DFT results

When CaY2Te4 (space group Pnma) is calculated with r2SCAN+rVV10, the volume is 36.9 Å³ per atom.
We ran r²SCAN on the V_Zn^0 defect in Pd9Zn3B (space group P-3m1) (zinc-rich environment) and found that its defect formation energy is 2.46 eV.
We ran r2SCAN+D4 on the ScI2(01-13) surface (space group P-3m1) and found that its surface energy is 0.15 J/m².
When CsCu3Co4Mn2O12 (space group C2/m) is calculated with r2SCAN+U (remark: the magnetic order is undecided), the net moment is 0.27 μB per atom.
We ran r2SCAN+rVV10 on ordered Li4GeTe0.5Se3.5 (space group Pmn2_1) and found that its volume is 23.1 Å³ per atom.
When Fe4SiSb2 (space group I4/mcm) is calculated with r²SCAN, the largest atomic moment is 2.34 μB, the magnetisation is 0.95 T, the size of the spin polarisation at Fermi level is 41 % and the lead of parallel spins over the best other order is 11 meV per magnetic atom.
When Li4CdSi2Te3Se4 (space group C2) is calculated with HSE06, the computed least direct gap is 3.04 eV and the computed band gap with spin-orbit coupling is 2.88 eV.
We ran LDA on W5OsSi2 (space group P4mm) and found that its net moment is 0.00 μB per atom.